DFT results

Formula	Symmetry	System	Theory	Remark	Result
LiBa2CuP2	P-6m2	(11-20) surface, 8.6 Å film	WC	-	ionisation energy 2.46 eV
Nb2WCrC2	No. 99	(110) surface, 8.9-Å-thick slab	BLYP	-	average DOS within approximately ±0.2 eV of the Fermi level 0.718 states/eV per atom
MgCdHgTe3	No. 115	neutral cadmium vacancy (VCd), pure-element reservoirs, 24-atom supercell	DFT-PBEsol	-	E_f 2.53 eV
CsCdBiBr6	No. 149	-	r²SCAN+D3(BJ)-ATM+SOC	doubtful: it includes the strain energy of another functional's geometry	formation energy -1.32 eV/atom
Sr2MgBiP	No. 36	-	DFT-PBEsol	-	atomic volume 30.3 Å^3/atom
wurtz-kesterite Li2ZnSnS4	-	lithium-site lead (PbLi) (site 1 of 2), on 1 of 8 sublattice sites	DFT-PBEsol	-	net spin magnetic moment per cell 0.926 μB; highest spin moment of any atom 0.152 μB
TiTaCu2Ge4	No. 99	neutral germanium vacancy (VGe) (next to 4 Ge, 2 Ta and 2 Ti), 32-atom host supercell	hybrid DFT (HSE06)	-	average DOS within approximately ±0.4 eV of the Fermi level 0.256 states/eV per atom
SrPtGa3	I4mm	(100) surface, 10.9 Å film	hybrid DFT (HSE06)	doubtful: it includes the strain energy of another functional's geometry	specific surface energy 0.93 J m⁻²
LaRuSbO6	No. 149	-	DFT-PBEsol	-	Voigt–Reuss–Hill shear modulus 51.57 GPa; Young's modulus E in the Hill approximation 138.1 GPa; C11 246.9 GPa; C12 136.4 GPa; C13 102.0 GPa; C33 162.1 GPa
Zr4Se3Te5	No. 6	2D sheet, N = 2 layers	rev-vdW-DF2	-	average DOS within approximately ±0.2 eV of the Fermi level 0.258 states/eV per atom
Ag4Al	No. 87	(110) surface, 9.0-Å-thick slab	DFT-PBEsol	-	specific surface energy 1.29 J m⁻²
MgSc2Se	No. 166	-	DFT-PBEsol	-	average DOS within approximately ±0.2 eV of the Fermi level 0.718 states/eV per atom; mean Fermi speed 2.876 10⁵ m/s; Voigt–Reuss–Hill shear modulus 30.59 GPa; Young's modulus E in the Hill approximation 77.59 GPa; C11 108.6 GPa; C12 24.73 GPa
ScHf2Rh4Zn	R-3m	(10-10) surface, 6.4 Å film	hybrid DFT (HSE06)	doubtful: it includes the strain energy of another functional's geometry	specific surface energy 2.04 J m⁻²
Zr2MoB6	No. 191	(10-10) surface, 4.6-Å-thick slab	PBEsol+DMFT	-	computed band gap 0.00 eV
Cr2CoGe	No. 216	(110) surface, 4.0-Å-thick slab	MACE-MPA-0 (machine-learned potential)	-	specific surface energy 1.69 J m⁻²
Sr5Si2Bi	No. 140	neutral silicon vacancy (VSi), 32-atom host supercell	vdW-DF3-opt2	-	average DOS within approximately ±0.4 eV of the Fermi level 0.470 states/eV per atom
CaMo2O4	No. 74	-	hybrid DFT (HSE06)	-	computed largest spacing between adjacent energy levels near the Fermi level 2.336 eV; computed occupied-unoccupied gap 2.336 eV; highest spin moment of any atom 1.794 μB
RbMnVBr6	P312	(11-20) surface, 13.3 Å film	DFT-PBEsol	-	average DOS within approximately ±0.2 eV of the Fermi level 0.575 states/eV per atom; spin polarization P close to the Fermi level 100 %; highest spin moment of any atom 4.420 μB
WPt5Zn4	No. 123	(110) surface, 3.9-Å-thick slab	DFT-PBEsol	-	average DOS within approximately ±0.2 eV of the Fermi level 0.638 states/eV per atom
YHfP2	No. 166	(11-20) surface, 7.6-Å-thick slab	DFT (LDA)	-	average DOS within approximately ±0.2 eV of the Fermi level 0.443 states/eV per atom
CaLa2HfO6	R3	V substituting for Hf, 1 in 4	hybrid DFT (HSE06)	-	computed largest spacing between adjacent energy levels near the Fermi level 2.935 eV; computed occupied-unoccupied gap 2.935 eV; net spin magnetic moment per cell 1 μB; highest spin moment of any atom 0.841 μB
Cd5ZnS5Te	No. 8	-	DFT (r2SCAN)	-	lattice parameter a 15.46 angstrom; b-axis lattice constant 4.172 angstrom; lattice parameter c 9.945 angstrom; lattice parameter β (conventional cell) 105.4 °
α-strontium uranate	-	(11-20) surface, 5.8-Å-thick slab	hybrid DFT (HSE06)	-	ionisation energy 5.42 eV
TaWMo3N5	No. 156	tungsten-site titanium (TiW), on 1 of 4 sublattice sites	DFT (r2SCAN)	-	average DOS within approximately ±0.4 eV of the Fermi level 0.457 states/eV per atom
Ti8SiGeC4S2	Imm2	-	DFT (r2SCAN)	-	atomic volume 12.8 Å^3/atom
MoMnFeAl	F-43m	-	TPSS	-	average DOS within approximately ±0.4 eV of the Fermi level 0.596 states/eV per atom
MnGa12	Im-3	Cu substituting for Mn, 1 in 4	DFT-PBEsol	doubtful	average DOS within approximately ±0.4 eV of the Fermi level 0.352 states/eV per atom; spin polarization P close to the Fermi level 2.20 %
Pt2PdF9	No. 150	neutral platinum interstitial (Pt(i)), pure-element reservoirs, 36-atom supercell	SG4	doubtful: it includes the strain energy of another functional's geometry	E_f 2.24 eV
YH2Cl	P6/mmm	neutral Cl vacancy, 32-atom cell	DFT-PBEsol	doubtful	net spin magnetic moment per cell 0.077 μB; highest spin moment of any atom 0.007 μB
TiMo5PtAl	No. 25	-	EAM (force field)	-	atomic volume 16.4 Å^3/atom
chalcopyrite ZGP	No. 122	germanium-site beryllium (BeGe), on 1 of 10 sublattice sites	DFT (r2SCAN)	-	lattice parameter a 5.407 angstrom; lattice parameter c 10.73 angstrom; mean distance between the dopant and its 4 nearest neighbours 2.182 angstrom; relative change in mean atomic volume -1.465 %
Pd2AgZn	No. 225	neutral zinc vacancy (VZn), pure-element reservoirs, 32-atom supercell	r²SCAN+SOC	-	E_f 2.35 eV